Simulation summary

Task: estimate the DFT (PBEsol) result for a (100) slab of RbNaS in P4/nmm, #129 (9.3 Å thick).
Answer: calculated lowest direct bandgap 1.974 eV

Q: What does r2SCAN+SOC give for a (101̄0) slab of La₃CSb in P6₃/mmc, #194 (12.1 Å thick)?
A: The WF is 2.99 eV.

Task: estimate the PET-OMAD-S (machine-learned potential) result for a (110) slab of Ta₅Rh in P4/mmm, #123 (4.6 Å thick).
Answer: γ_surf 2.50 J/m2

Q: What does hybrid DFT (HSE06) give for a (110) slab of CaNiIn₄ in Cmcm, #63 (4.2 Å thick)?
A: The WF is 3.89 eV.

Task: estimate the HSEsol result for a (100) slab of Cs₂PbCl₂At₂ in I4/mmm, #139 (8.5 Å thick).
Answer: calculated energy band gap 2.94 eV

Task: estimate the PBEsol+D3 result for Mg₂AuGaSe₄ in I4̄2m, #121.
Answer: calculated largest gap near EF 0.986 eV and calculated HOMO-LUMO gap 0.986 eV

Task: estimate the r2SCAN+rVV10 result for a (110) slab of SrScCuTe₃ in Cmcm, #63 (12.1 Å thick).
Answer: EA 3.73 eV

Q: What does SevenNet-l3i5+D3(BJ) (machine-learned potential) give for a neutral sulfur monovacancy (V(S)) (site 3 of 3) in In₇GaSe₅S₃ in P3m1, #156 (vs. pure elements, 48 atoms/cell)?
A: The defect formation enthalpy ΔHf is 2.18 eV.